GeCS4 [I-4] by PBEsol (remark: without LO-TO splitting) -> highest-frequency Γ mode without LO–TO splitting 695 cm^-1
YFeO3 [P63/mmc], no spin by TPSS -> density of states within about 0.2 eV of the Fermi energy 1.244 states/eV per atom
ordered Sn0.1Si0.4Ge0.5 [Cm] by SevenNet-0 (machine-learned potential) (remark: without LO-TO splitting) -> highest-frequency Γ mode without LO–TO splitting 335 cm^-1
CdZn2S2Te [P3m1] by PET-OMat-S (machine-learned potential) -> Hill shear modulus 20.51 GPa, Hill Young's modulus EH 54.16 GPa, elastic stiffness constant C11 75.18 GPa, elastic stiffness constant C12 34.95 GPa, elastic stiffness constant C13 32.92 GPa, elastic stiffness constant C33 102.8 GPa